Task: estimate the LAK on r2SCAN geometries result for an O atom (neighbours Ga at 1.84 Å (which has 4 O), In at 2.17 Å (6 O), In at 2.19 Å (3 O); 2.91 Å from the defect) at an O vacancy holding one H (charge 0; as H on metal; the missing O was bonded to 2 In and 1 Zn; nearest metals In at 2.1 Å, Zn at 2.2 Å, In at 2.4 Å, Ga at 3.1 Å and Ga at 3.8 Å) in InGaZnO₄ (amorphous, low density, 4.75 g/cm³) (remark: not checked against measurements; a learned potential made the glass; it may ionize in a larger cell; this form is never the stable one in HSE06).
Answer: Fermi contact coupling A_iso of ¹⁷O -120 MHz, ¹⁷O hyperfine tensor eigenvalue closest to zero -112 MHz, ¹⁷O hyperfine principal value (intermediate in magnitude) -113 MHz and principal ¹⁷O HFCC (largest in magnitude) -135 MHz